First-principles data

According to HSE06, PbGe4C [I-4m2] (at 3 GPa) has a calculated band gap of 0.00 eV.
According to r2SCAN+D3(BJ), C4O6 [P21/c] (at a pressure of 2 GPa) has a calculated band gap of 4.14 eV.
According to LDA, Sr2O5I [C2] has a density of states within about 0.2 eV of the Fermi level of 0.422 states/eV per atom.
According to r2SCAN+rVV10, RbMgInCl6 [P312] has an energy of formation of -1.93 eV per atom.
At the PET-OMat-S (machine-learned potential) level, Mg3ZnO4 [P3m1] (+1.5% biaxial strain in the (0001) plane, other dimensions held) shows an energy relative to the unstrained cell of 4.729 meV/atom and a mean in-plane stress, positive in tension of 3.986 GPa.
According to MS0, BaMg2O3 [Immm] has an energy of formation of -2.81 eV per atom.
At the PET-MAD-S 1.6 (machine-learned potential) level, W4Nb3Mo [Cm] (+1.5% biaxial (001) strain at constant perpendicular cell length) shows a lowest optical phonon at the zone centre (negative if imaginary) of 119.8 cm⁻¹.
According to vdW-DF2, delafossite PdCoO2 (under biaxial strain of +1.2% in the (0001) plane) has a lowest optical phonon at the zone centre (negative if imaginary) of 146.1 cm⁻¹.